Computed values

At the r2SCAN meta-GGA level, an O atom (bonded to 2 Ga and 1 Zn; 3.02 Å from the defect) at an O vacancy (charge 0; the missing O was bonded to 1 In and 2 Ga; nearest metals Ga at 1.8 Å, In at 1.8 Å, Ga at 2.6 Å, Ga at 3.3 Å and Ga at 3.3 Å) in amorphous In-Ga-Zn-O (In:Ga:Zn = 1:4:1) (remark: not checked against measurements; a learned potential made the glass; with the core hole its sign may differ) shows an O 1s XPS binding energy shift (initial-state approximation) referenced to the mean of all O sites in the defect-free film of 0.55 eV and a change in the atom's initial-state O 1s binding energy on introducing the defect of 0.22 eV. At the r2SCAN meta-GGA level, an O atom (bonded to 2 Ga and 1 Zn; to 1 In, 2 Ga and 1 Zn without the defect; 1.67 Å from the defect) at an O vacancy holding two H (charge +2; as one H on metal and a hydroxyl; the missing O was bonded to 2 In, 1 Ga and 1 Zn; nearest metals Zn at 1.8 Å, Ga at 1.9 Å, In at 2.8 Å, In at 2.8 Å and In at 3.2 Å) in amorphous In-Ga-Zn-O (In:Ga:Zn = 3:2:1) (remark: not checked against measurements; a learned potential made the glass; without the cell's charged background, about 0.2 eV higher per unit of positive charge; with the core hole its sign may differ) shows an O 1s XPS binding energy shift (initial-state approximation) referenced to the mean of all O sites in the defect-free film of 0.32 eV and a change in the atom's initial-state O 1s binding energy on introducing the defect of 0.23 eV. According to r2SCAN meta-GGA, an O atom (bonded to 2 Ga and 1 Zn; 3.32 Å from the defect) at interstitial H (charge -1; as H on metal; nearest metals Ga at 1.6 Å, Zn at 1.8 Å, Ga at 3.0 Å, Ga at 3.1 Å and Ga at 3.2 Å) in amorphous gallium zinc oxide with an atomic Ga:Zn ratio of 2:1 (remark: not checked against measurements; a learned potential made the glass; usually not the lowest form at this charge; includes a lasting rearrangement of the glass; without the cell's charged background, about 0.2 eV higher per unit of positive charge; with the core hole its sign may differ) has an O 1s XPS binding energy shift (initial-state approximation) referenced to the mean of all O sites in the defect-free film of -0.59 eV and a change in the atom's initial-state O 1s binding energy on introducing the defect of -0.07 eV. At the r2SCAN meta-GGA level, an O atom (bonded to 1 Ga and 3 Zn; 3.07 Å from the defect) at interstitial H (charge +1; as a hydroxyl; nearest metals Ga at 2.4 Å, Zn at 2.6 Å, Zn at 2.6 Å, Ga at 2.6 Å and Zn at 2.7 Å) in amorphous gallium zinc oxide with an atomic Ga:Zn ratio of 1:1 (remark: not checked against measurements; a learned potential made the glass; without the cell's charged background, about 0.2 eV higher per unit of positive charge; with the core hole its sign may differ) shows an O 1s XPS binding energy shift (initial-state approximation) referenced to the mean of all O sites in the defect-free film of 0.21 eV and a change in the atom's initial-state O 1s binding energy on introducing the defect of 0.12 eV. According to r2SCAN meta-GGA, an O atom (bonded to 2 In and 1 Ga; 1.52 Å from the defect) at an O vacancy holding two H (charge +2; as one H on metal and a hydroxyl; the missing O was bonded to 1 In and 2 Ga; nearest metals Ga at 1.8 Å, Ga at 2.0 Å, In at 2.6 Å, In at 3.3 Å and In at 3.3 Å) in amorphous indium gallium oxide with an atomic In:Ga ratio of 2:1 (remark: not checked against measurements; a learned potential made the glass; includes a lasting rearrangement of the glass; without the cell's charged background, about 0.2 eV higher per unit of positive charge; with the core hole its sign may differ) has an O 1s XPS binding energy shift (initial-state approximation) referenced to the mean of all O sites in the defect-free film of 0.41 eV and a change in the atom's initial-state O 1s binding energy on introducing the defect of 0.47 eV. At the r2SCAN meta-GGA level, an O atom (bonded to 1 In and 2 Ga; 3.26 Å from the defect) at an O vacancy (charge 0; the missing O was bonded to 2 In and 2 Ga; nearest metals Ga at 1.6 Å, In at 1.8 Å, In at 2.5 Å, Ga at 2.8 Å and Zn at 2.9 Å) in amorphous In-Ga-Zn-O (In:Ga:Zn = 2:3:1) (remark: not checked against measurements; a learned potential made the glass; with the core hole its sign may differ) shows an O 1s XPS binding energy shift (initial-state approximation) referenced to the mean of all O sites in the defect-free film of 0.23 eV and a change in the atom's initial-state O 1s binding energy on introducing the defect of 0.22 eV. At the r2SCAN meta-GGA level, an O atom (bonded to 1 Ga and 3 Zn; 3.84 Å from the defect) at an O vacancy with one H 4.2 Å away (charge -1; as H on metal; the missing O was bonded to 1 Ga and 3 Zn; the metals nearest to the vacant site are Zn at 1.4 Å, Zn at 1.4 Å, Zn at 1.6 Å, Zn at 3.4 Å and Zn at 3.4 Å) in amorphous In-Ga-Zn-O (In:Ga:Zn = 1:3:6) (remark: not checked against measurements; a learned potential made the glass; metals trap two of the electrons, and in HSE06 such forms are almost never as stable as charge +1; without the cell's charged background, about 0.2 eV higher per unit of positive charge; with the core hole its sign may differ) shows an O 1s XPS binding energy shift (initial-state approximation) referenced to the mean of all O sites in the defect-free film of 0.17 eV and a change in the atom's initial-state O 1s binding energy on introducing the defect of 0.04 eV. At the r2SCAN meta-GGA level, an O atom (bonded to 3 Ga; 3.44 Å from the defect) at interstitial H (charge -1; as a hydroxyl; nearest metals Ga at 2.4 Å, Ga at 2.4 Å, Ga at 2.9 Å, Ga at 3.3 Å and Ga at 3.4 Å) in amorphous Ga2O3 (remark: not checked against measurements; a learned potential made the glass; metals trap two of the electrons; includes a lasting rearrangement of the glass; without the cell's charged background, about 0.2 eV higher per unit of positive charge; with the core hole its sign may differ) shows an O 1s XPS binding energy shift (initial-state approximation) referenced to the mean of all O sites in the defect-free film of -0.14 eV and a change in the atom's initial-state O 1s binding energy on introducing the defect of -0.53 eV. At the r2SCAN meta-GGA level, an O atom (bonded to 3 In and 1 Ga; 3.49 Å from the defect) at an O vacancy holding one H (charge -1; as H on metal; the missing O was bonded to 1 In and 2 Ga; nearest metals Ga at 1.7 Å, In at 1.9 Å, Ga at 2.1 Å, Ga at 3.1 Å and Ga at 3.6 Å) in amorphous indium gallium oxide with an atomic In:Ga ratio of 1:5 (remark: not checked against measurements; a learned potential made the glass; metals trap two of the electrons, and in HSE06 such forms are almost never as stable as charge +1; without the cell's charged background, about 0.2 eV higher per unit of positive charge; with the core hole its sign may differ) shows an O 1s XPS binding energy shift (initial-state approximation) referenced to the mean of all O sites in the defect-free film of 0.56 eV and a change in the atom's initial-state O 1s binding energy on introducing the defect of -0.38 eV.